First-principles data

Q: What does r2SCAN give for neutral N_i in Al4InN5 (R-3m) (40-atom simulation cell, with respect to the elemental phases)?
A: The formation energy is 4.96 eV.

Q: What does r2SCAN give for neutral V_Al (site 1 of 2) in GaIn7Al4N12 (P3m1) (24-atom simulation cell, with respect to the elemental phases)?
A: The formation energy is 8.01 eV.

Task: estimate the revPBE+D3(BJ) result for neutral V_C (site 1 of 5) in 15R-SiC (silicon-rich, 40 atoms/cell) (remark: doubtful: it includes the strain energy of another functional's geometry).
Answer: formation energy 3.68 eV

Q: What does PBE give for neutral V_Ge (site 2 of 2) in SnGe2Si3N8 (Pm) (28-atom simulation cell, with respect to the elemental phases)?
A: The formation energy is 8.03 eV.

Q: What does r2SCAN give for neutral H_i in Sn2GeSi3N8 (Pm) (28-atom simulation cell, with respect to the elemental phases)?
A: The formation energy is 0.50 eV.

Q: What does revPBE give for a neutral S vacancy (4-fold site) in HfGeZr2S8 (P-42m) (24-atom cell, from the pure elements) (remark: doubtful: it includes the strain energy of another functional's geometry)?
A: The formation energy is 0.84 eV.

Q: What does PBEsol give for a neutral Ni-on-Fe antisite (next to 4 Ni and 8 Pt) in Fe2Pt3Ni3 (P-4m2) (under -2% of biaxial strain in the (001) plane, 32-atom cell, from the pure elements)?
A: The formation energy is 0.13 eV.

Q: What does PET-OMAD-S (machine-learned potential) give for neutral H_i in HfSe2 (P-3m1) (biaxially strained by -1.5% in the (0001) plane, supercell of 27 atoms, hafnium-rich) (remark: doubtful: it includes the strain energy of another functional's geometry)?
A: The formation energy is 0.86 eV.

Task: estimate the MACE-MPA-0 (machine-learned potential) result for neutral V_Ga in a sheet of GaInS2 (36-atom simulation cell, with respect to the elemental phases).
Answer: formation energy 2.14 eV

Q: What does PBE give for neutral V_O (4-fold site) in ZrO2 (Pca21) (oxygen-rich, 24 atoms/cell) (remark: doubtful: it includes the strain energy of another functional's geometry)?
A: The formation energy is 5.70 eV.

Q: What does PET-OMAD-S (machine-learned potential) give for a neutral Ti vacancy in HfTiSi4 (Amm2) (30-atom cell, from the pure elements)?
A: The formation energy is 2.96 eV.

Task: estimate the PBEsol result for neutral V_Co in CuNiCo (I4mm) (27-atom simulation cell, with respect to the elemental phases).
Answer: formation energy 1.47 eV

Q: What does PET-OMAD-S (machine-learned potential) give for neutral V_N in Al2Ti4CN (P-3m1) (32-atom simulation cell, with respect to the elemental phases)?
A: The formation energy is 5.01 eV.

Q: What does PBEsol give for neutral V_Se in K2Se (I4/mmm) (biaxially strained by +1.5% in the (001) plane, supercell of 24 atoms, potassium-rich)?
A: The formation energy is 0.52 eV.

Task: estimate the r2SCAN result for neutral V_S (site 6 of 7) in ReMo3S7Te (P3m1) (36-atom simulation cell, with respect to the elemental phases) (remark: doubtful: it includes the strain energy of another functional's geometry).
Answer: formation energy 2.98 eV

Q: What does LDA give for neutral C_i in ZnMg3N (R-3m) (40-atom simulation cell, with respect to the elemental phases) (remark: doubtful: it includes the strain energy of another functional's geometry)?
A: The formation energy is 1.84 eV.

Q: What does PBEsol give for a neutral O interstitial in WMoS2Se2 (P3m1) (36-atom cell, from the pure elements) (remark: doubtful: it includes the strain energy of another functional's geometry)?
A: The formation energy is 0.09 eV.

Q: What does PBE give for a neutral Al vacancy (next to 8 Al and 4 Nb) in TaNbAl6 (P4/mmm) (32-atom cell, from the pure elements)?
A: The formation energy is 2.10 eV.

Q: What does PBEsol give for neutral V_Cd (site 5 of 6) in Cd3SSe2 (Cm) (24-atom simulation cell, with respect to the elemental phases)?
A: The formation energy is 3.29 eV.

Q: What does MACE-MPA-0 (machine-learned potential) give for a neutral In vacancy (site 1 of 2) in InGa2N3 (P3m1) (36-atom cell, from the pure elements)?
A: The formation energy is 5.12 eV.

Q: What does PET-OMat-S (machine-learned potential) give for a neutral Si-on-P antisite in pyrite-type SiP2 (Pa-3) (24-atom cell, P-rich)?
A: The formation energy is 1.33 eV.

Task: estimate the MACE-MPA-0 (machine-learned potential) result for neutral V_Se (site 2 of 5) in MoW3Se5Te3 (P3m1) (36-atom simulation cell, with respect to the elemental phases) (remark: doubtful: it includes the strain energy of another functional's geometry).
Answer: formation energy 2.57 eV

Q: What does PBEsol give for a neutral Al-on-N antisite (next to 6 Al) in GaAl2N3 (P-3m1) (24-atom cell, from the pure elements)?
A: The formation energy is 14.38 eV.

Q: What does SevenNet-0 (machine-learned potential) give for neutral Nb_Ta in B2TaNbO8 (I-4m2) (48-atom simulation cell, with respect to the elemental phases)?
A: The formation energy is 1.16 eV.